SOGGA gives Cu₅GaAl₄ in P4/mmm, tetragonal a volume per atom of 13.0 A^3/atom. PBEsol gives Ag₂ZnGeS₂Se₂ in Fmm2, orthorhombic a volume per atom of 22.5 A^3/atom. HSE06 predicts that Ca₈Co in Fm-3m, cubic (uniaxial strain ε = -0.75% along [110]) has an elastic strain energy of 0.211 meV/atom and a uniaxial stress (tension positive) of -0.242 GPa. HSE06 gives Mn₂Ag₂AsS₆ in C2, monoclinic (remark: doubtful: it includes the strain energy of another functional's geometry) an E_rel (reference: C2/m ordering, 67% unlike pairs) of -57.56 meV/atom.